Zn4TeSe3 (No. 8) | MACE-MPA-0 (machine-learned potential) (remark: doubtful: this method may have relaxed the cell to another structure than the given one) | shear modulus (Hill average): 10.34 GPa | Young's modulus (Hill average): 25.79 GPa | highest zone-centre vibration of the computed cell: 230.8 cm⁻¹ | energy of mixing from ZnSe and ZnTe in the I4/m structure: 6.148 meV/atom
ZrTiVS6 (No. 8) | PBEsol+DMFT | largest lasting moment of a d shell in the paramagnet: 0.977 μB | largest instantaneous moment of a d shell: 1.883 μB | mass enhancement of the quasiparticles: 1.936